Within ωB97M-V//ωB97X-D3(BJ), the metathesis reaction Nb(CH3O)5 + SiH2Cl2 → Nb(CH3O)4Cl + SiH2ClOCH3 in the gas phase (remark: not checked against measurements) is found to have a 298 K reaction enthalpy of -49.5 kJ/mol, a Gibbs free energy of reaction at 100 °C and 1 bar of -51.1 kJ/mol, a Gibbs free energy of reaction at 200 °C and 1 bar of -51.4 kJ/mol, a Gibbs free energy of reaction at 300 °C and 1 bar of -51.8 kJ/mol and a Gibbs free energy of reaction at 400 °C and 1 bar of -52.1 kJ/mol.